First-principles data

When Sr2H4SeS3 (space group Cm) (-3% uniaxial strain along [001], other dimensions held) is calculated with r²SCAN+D3(BJ), the lowest optical phonon at the zone centre (negative if imaginary) is 25.00 cm⁻¹.
We ran LDA on Au3TaSe4 (space group P-43m, No. 215) and found that its mean electron effective mass is 0.15 electron masses.
When Li2BeSnSe4 (space group I-4, No. 82) is calculated with LDA, the computed band gap is 1.74 eV.
When ScHfCu4 (space group P4/mmm, No. 123) is calculated with HSE06, the computed band gap is 0.00 eV.